Calculated properties

La2FeNi9 (Immm, orthorhombic), transition: Curie
functional: r2SCAN linear response, Monte Carlo
Curie point from linear-response theory: 469 K